Simulation summary

Within r²SCAN+rVV10//rev-vdW-DF2, the reaction chd* → cyclo[CH2CHCHCHCHCH]* + H* on Ru(0001) precovered with 1.9 chd per nm² (1.59 nm² cell, chd: 1,3-cyclohexadiene) (remark: the same calculation in rev-vdW-DF2 missed its lab check on clean surfaces' barriers; the clean surface's cell may differ in width) is found to have a transition-state energy relative to that on the clean surface, both referenced to the gas phase of 0.72 eV.